{"compound": "monoclinic InSe", "space_group": "C2/m, #12", "method": "LAK", "remark": "doubtful: it includes the strain energy of another functional's geometry", "heat of formation [eV atom⁻¹]": -0.63, "experiment": "InSe (phase not stated): formation enthalpy -118 kJ/mol (298.15 K)"}
{"compound": "FeSi-type CrSi", "system": "(001)-oriented surface, 11.4 Å thick film", "method": "PBE+rVV10L", "remark": "doubtful", "vacuum work function [eV]": 4.46, "experiment": "CrSi (P213): work function 3.47 eV (298 K)"}
{"compound": "rhombohedral Sb₂Se₂Te", "space_group": "R3m, #160", "system": "2D sheet, 2 ML", "method": "r²SCAN+D3(BJ)", "remark": "doubtful", "EA [eV]": 5.00}
{"compound": "trigonal InGaAlP₃ (indium gallium aluminum phosphide)", "space_group": "P3m1, #156", "system": "(112̄0)-oriented surface, 7.9 Å thick film", "method": "PBEsol", "E_surf [J m-2]": 0.78}
{"compound": "SnO2", "space_group": "Pbca", "system": "neutral Sn vacancy, 48-atom cell", "method": "HSE06+D3(BJ)-ATM", "remark": "doubtful", "computed largest energy gap near the Fermi level [eV]": 0.757, "experiment": "undoped SnO2 (rutile, P42/mnm): band gap 3.6 eV (direct, low temperature)"}
{"compound": "trigonal Cu₂GaInO₄ (copper gallium indium oxide)", "space_group": "P3̄m1, #164", "system": "(112̄0)-oriented surface, 7.8 Å thick film", "method": "PBEsol", "ionization potential [eV]": 4.66}
{"compound": "monoclinic ordered W₀.₅Mo₀.₅S₂", "space_group": "Cm, #8", "system": "2D sheet, 2 ML", "method": "HSE06@PBE", "remark": "doubtful", "EA [eV]": 3.79}
{"compound": "K3AuO", "space_group": "Pm-3m", "system": "N substituting for O, 1 in 7", "method": "PBEsol", "length of lattice vector a [Å]": 5.225, "⟨d⟩ from the doped site to its 6 NNs [Å]": 2.698, "ΔV/V (per-atom volumes) [%]": 1.165}
{"compound": "ScIn3C3", "space_group": "P-6m2", "system": "(11-20) surface, 9.5 Å film", "method": "PBEsol", "E_surf [J m-2]": 0.35}
{"compound": "Bi2Sb2Se3TeS2", "space_group": "Pm", "system": "sheet, 1 layer", "method": "PBE+D3(BJ)", "remark": "doubtful", "ionization potential [eV]": 5.56}
{"compound": "monoclinic ordered Hf₀.₆Zr₀.₄S₂", "space_group": "C2/m, #12", "system": "2D sheet, 1L nanosheet", "method": "PET-MAD-S 1.6+D3(BJ) (machine-learned potential)", "cleaving energy [J m-2]": 0.34}
{"compound": "tetragonal ZrO₂ (zirconium oxide)", "space_group": "P4₂/nmc, #137", "system": "(100)-oriented surface, 3.6 Å thick film", "method": "PBE", "E_surf [J m-2]": 0.76, "experiment": "ZrO2 (tetragonal, P42/nmc): mean surface energy 0.9 J/m² (nanostructure, surface enthalpy, nanocrystalline samples, area from XRD crystallite size, oxide melt solution calorimetry)"}
{"compound": "RuRhO4", "space_group": "P21/c", "system": "(001) surface, 10.3 Å film", "method": "r²SCAN+rVV10", "remark": "doubtful: it includes the strain energy of another functional's geometry", "E_surf [J m-2]": 1.85}
{"compound": "trigonal WSSe", "space_group": "P3̄m1, #164", "system": "As replacing S, 1/8 substitution", "method": "PBE", "remark": "doubtful: it includes the strain energy of another functional's geometry", "ΔE_sub [eV]": 1.94}
{"compound": "Sc2TaNbO8", "space_group": "C222", "method": "mBJ", "computed electronic band gap [eV]": 3.40}
{"compound": "Hf3TiS8", "space_group": "P2/m", "system": "neutral S vacancy (site 1 of 3), 24-atom cell, from the pure elements", "method": "PET-OMat-S+D3(BJ) (machine-learned potential)", "formation energy [eV]": 3.01}